1. FeAlSi (space group Cmce): r2SCAN density 4.51 g/cm^3, energy above the convex hull of competing phases 163 meV per atom, cohesive energy E<sub>c</sub> 4.42 eV per atom, D(E<sub>F</sub>) 0.34 per eV per atom
2. CuSnP (space group C2/m): r²SCAN+rVV10 formation energy per atom 0.0 eV per atom
3. NaLiTe (space group P4/nmm): the relaxation of a second structure type (r²SCAN) calculated Kohn–Sham gap change on transformation to the half-Heusler phase 0.16 eV, [V(half-Heusler) − V(initial)]/V(initial) 11.8 %
4. CrTeI (space group P3m1): r²SCAN+rVV10 fit to orders magnon bandwidth W from a fit to the energies of magnetic configurations 135 meV, θ<sub>CW</sub> (fit to energies of magnetic configurations) 518 K, T<sub>C</sub>^MFA (total-energy mapping) 518 K
5. SrYO2 (space group Pca21): r²SCAN+rVV10 cell volume per atom 21 Å³/atom
6. Th<sub>7</sub>Cd<sub>2</sub>As<sub>5</sub> (space group Cmmm): r2SCAN net magnetic moment μ 0.0 μB/atom
7. YRuGaSb<sub>3</sub> (space group P4mm): r²SCAN+rVV10 cell volume per atom 23 Å³/atom
8. VMo<sub>2</sub>N<sub>4</sub> (space group Pm): r2SCAN calculated band gap 0.0 eV
9. MgMn<sub>3</sub>Te<sub>4</sub> (space group P4/nmm): HSE06 calculated smallest valence-to-conduction band separation at the same k-point 1.09 eV, calculated energy gap including spin-orbit interaction 0.53 eV
10. CuCo2O4 (space group I41/amd): HSE06 formation energy per atom -1.2 eV per atom
11. Ti<sub>2</sub>Se<sub>3</sub> (space group R-3): r2SCAN calculated band gap 0.7 eV
12. MgAlON (space group Pca2<sub>1</sub>): the RPA on the volume (on r²SCAN's orbitals) volume in the random-phase approximation 11.20 Å³/atom
13. ordered GaSb<sub>0.5</sub>As<sub>0.5</sub> (space group Pna2<sub>1</sub>): HSE06 calculated smallest valence-to-conduction band separation at the same k-point 1.07 eV; vs measured: GaSb0.5As0.5 (alloy, F-43m): band gap 0.81 eV
14. HgPd3Te4 (space group P-3m1): r²SCAN+rVV10 formation energy per atom -0.3 eV per atom
15. ZnB4Sb3 (space group P2): r²SCAN+rVV10 cell volume per atom 17 Å³/atom
16. BiUO<sub>4</sub>(01-12) surface (space group R-3m): r2SCAN IP 4.8 eV